CsCo2PaO6 (Cmcm) | r²SCAN+U shifted to the HSE06 gap | refractive index n along [100] at λ = 589 nm 2.08 | RI at 589 nm (along b) 2.18 | RI at 589 nm (along c) 1.87